crystal, space group, case, method, remark, energy of the lowest plasmon for the best-conducting or the mean polarisation [eV]
AlTa3N4, "Pm-3m, no. 221", -, "r2SCAN, for the best-conducting or the mean polarisation", above a zero of ε1 at 4.10 eV that is too damped to count, 16.00
Ti4ZnBi2, "I4/mcm, no. 140", "wavelength: 555, thickness: 200", "PBEsol, for the best-conducting or the mean polarisation", above a zero of ε1 at 1.03 eV that is too damped to count, 16.23
Sc3S2, "R-3m, no. 166", -, "r2SCAN+rVV10, for the best-conducting or the mean polarisation", above a zero of ε1 at 0.68 eV that is too damped to count, 12.52
Co5Si2B, "I4/mcm, no. 140", -, "r2SCAN, for the best-conducting or the mean polarisation", above a zero of ε1 at 0.76 eV that is too damped to count, 21.52
TiNbO4, Cmmm, -, "r2SCAN, for the best-conducting or the mean polarisation", -, 1.67
alpha-Ta3P, -, -, "r2SCAN, for the best-conducting or the mean polarisation", above a zero of ε1 at 0.88 eV that is too damped to count, 22.43
Ti2AlSi3, Amm2, "wavelength: 300, thickness: 10", "PBEsol, for the best-conducting or the mean polarisation", above a zero of ε1 at 0.86 eV that is too damped to count, 18.18
delta-tantalum mononitride, "Fm-3m, no. 225", -, "r2SCAN, for the best-conducting or the mean polarisation", above a zero of ε1 at 4.35 eV that is too damped to count, 17.70